Calculated properties

Crystal & Symmetry & Functional & Result \\
\hline
SrAg6Ge2 & P4/mmm & DFT-r2SCAN & average Sr Bader charge 1.42 e; average Ag Bader charge -0.10 e; average Ge Bader charge -0.41 e \\
triclinic Au3Cu2Pt2 & P-1, no. 2 & DFT-r2SCAN & electron occupation of the 5d subshell per platinum atom 9.2; normalized first moment of the occupied Pt 5d projected density of states about EF -2.80 eV; electron occupation of the 3d subshell per copper atom 9.8; normalized first moment of the occupied Cu 3d projected density of states about EF -2.34 eV; electron occupation of the 5d subshell per gold atom 9.7; normalized first moment of the occupied Au 5d projected density of states about EF -4.54 eV \\